{"compound": "Na6H2TeS", "space_group": "P4/mmm", "method": "r2SCAN+rVV10", "net moment [μB per atom]": 0.00}
{"compound": "orthorhombic cesium tin bromide", "space_group": "Pnma, no. 62", "method": "G0W0@r2SCAN (with r2SCAN's spin-orbit coupling added)", "theoretical least direct gap by G0W0 with spin-orbit coupling [eV]": 1.54, "theoretical excess of the least direct gap over the band gap by G0W0 with spin-orbit coupling [eV]": 0.00}
{"compound": "MoOF₄ (molybdenum oxytetrafluoride)", "space_group": "I4, no. 79", "method": "r2SCAN+D4", "depth of the polar well [meV per atom]": 84.2, "barrier to reversing the polarisation [meV per atom]": 84.2}
{"compound": "ZnGeAs2", "space_group": "I-42d", "method": "a learned potential, Reuss's bound at 300 K, on a structure that the potential relaxed and DFT didn't", "Reuss bulk modulus at 300 K by a learned potential [GPa]": 71.2}
{"compound": "Au₂BrCl", "space_group": "Pmma, no. 51", "method": "a fit to the RPA's screening (on r2SCAN's bands)", "inverse range of the screening [Å⁻¹]": 1.25}
{"compound": "hexagonal zinc telluride", "space_group": "P6₃mc, no. 186", "method": "DFT (r2SCAN)", "electronic permittivity by r2SCAN": 7.64, "experimental value": "ZnTe (zincblende, F-43m): electronic permittivity 7.3"}
{"compound": "Pd4Be3Al", "space_group": "Im-3m", "method": "DFT (r2SCAN)", "net moment [μB per atom]": 0.00}
{"compound": "La₃O₆Sc", "space_group": "P2₁/c, no. 14", "method": "hybrid DFT (HSE06)", "theoretical band gap [eV]": 5.88}
{"compound": "Pb₂Se₃Sr", "space_group": "P3̄m1, no. 164", "method": "DFT (r2SCAN)", "electronic permittivity": 9.42}
{"compound": "Cl₆Cs₂Th", "space_group": "P3̄m1, no. 164", "method": "DD-r2SCANH with spin-orbit coupling", "excess of the least direct gap over the band gap by DD-r2SCANH [eV]": 0.00}
{"compound": "LiIrSn4", "space_group": "I4/mcm", "method": "DFT (r2SCAN)", "net moment [μB per atom]": 0.00}
{"compound": "KTe₂Tl", "space_group": "I4/mcm, no. 140", "method": "HSE06 with spin-orbit coupling", "band gap by HSE06 with spin-orbit coupling [eV]": 0.41, "inversion energy by HSE06 (negative if inverted) [eV]": 0.94}